Computed values

Crystal  Space group  Theory  Remark  Energy relative to the composition-weighted average of WSSe and WTeSe in their Pm forms [meV atom⁻¹]
W2TeSSe2  Pm  r2SCAN  doubtful: it includes the strain energy of another functional's geometry  14.56